{"compound": "potassium bismuth zirconium oxide KBiZr2O6", "space_group": "C2/m", "system": "biaxially strained by -0.75% in the (010) plane", "method": "DFT-PBE", "a-axis lattice constant [angstrom]": 11.81, "lattice parameter b [angstrom]": 5.825, "cell parameter along the c axis [angstrom]": 5.896, "ρ [g cm⁻³]": 4.716, "mean nearest-neighbour (NN) spacing [angstrom]": 2.103, "smallest first-neighbour distance of oxygen [angstrom]": 1.898}
{"compound": "wurtzite AlN", "space_group": "P63mc", "system": "-0.5% biaxial strain in the (0001) plane", "method": "DFT-PBE", "a-axis lattice constant [angstrom]": 3.113, "cell parameter along the c axis [angstrom]": 5.030, "ρ [g cm⁻³]": 3.225, "mean nearest-neighbour (NN) spacing [angstrom]": 1.896, "smallest first-neighbour distance of nitrogen [angstrom]": 1.896, "longest N–neighbour distance in the first coordination sphere [angstrom]": 1.912, "experiment": "AlN (hexagonal, P63mc): a = 3.111, c = 4.974 Å (ceramic, after sintering at 4.95 GPa and 1700 C, X-ray diffraction); unstrained AlN (P63mc): density 3.3 g/cm³ (ceramic, AlN > 97%)"}
{"compound": "cobalt nickel oxide CoNiO3", "space_group": "R-3", "system": "biaxially strained by -4.5% in the (0001) plane", "method": "DFT-PBEsol", "a-axis lattice constant [angstrom]": 4.566, "cell parameter along the c axis [angstrom]": 13.65, "ρ [g cm⁻³]": 6.694, "mean nearest-neighbour (NN) spacing [angstrom]": 1.837, "smallest first-neighbour distance of oxygen [angstrom]": 1.827, "longest O–neighbour distance in the first coordination sphere [angstrom]": 1.969}
{"compound": "thallium indium gallium carbide Tl3InGa2C3", "space_group": "P-62m", "method": "DFT-PBEsol", "a-axis lattice constant [angstrom]": 6.102, "cell parameter along the c axis [angstrom]": 5.211, "ρ [g cm⁻³]": 8.928, "mean nearest-neighbour (NN) spacing [angstrom]": 2.386}
{"compound": "strontium hafnium titanium oxide Sr2HfTiO6", "space_group": "Amm2", "system": "biaxially strained by +1.5% in the (001) plane", "method": "DFT-r2SCAN", "a-axis lattice constant [angstrom]": 8.070, "lattice parameter b [angstrom]": 5.810, "cell parameter along the c axis [angstrom]": 5.707, "ρ [g cm⁻³]": 6.176, "mean nearest-neighbour (NN) spacing [angstrom]": 2.087, "longest Ti–neighbour distance in the first coordination sphere [angstrom]": 1.947}
{"compound": "In2Ga4As5Sb", "space_group": "P3m1", "system": "-2% strain applied along the [11-20] axis", "method": "DFT-r2SCAN", "a-axis lattice constant [angstrom]": 4.160, "cell parameter along the c axis [angstrom]": 20.62, "ρ [g cm⁻³]": 5.473, "mean nearest-neighbour (NN) spacing [angstrom]": 2.516, "smallest first-neighbour distance of indium [angstrom]": 2.586, "longest In–neighbour distance in the first coordination sphere [angstrom]": 2.715}
{"compound": "SnGe7Si4", "space_group": "Cm", "method": "DFT-PBEsol", "a-axis lattice constant [angstrom]": 14.87, "lattice parameter b [angstrom]": 3.984, "cell parameter along the c axis [angstrom]": 9.537, "ρ [g cm⁻³]": 4.520, "mean nearest-neighbour (NN) spacing [angstrom]": 2.411, "angle between the a and c axes of the conventional cell [degrees]": 105.9}
{"compound": "lead aluminum bismuth oxide Pb2AlBiO6", "space_group": "Fm-3m", "system": "under 4 GPa pressure", "method": "DFT-PBEsol", "a-axis lattice constant [angstrom]": 7.922, "ρ [g cm⁻³]": 9.970, "mean nearest-neighbour (NN) spacing [angstrom]": 2.091}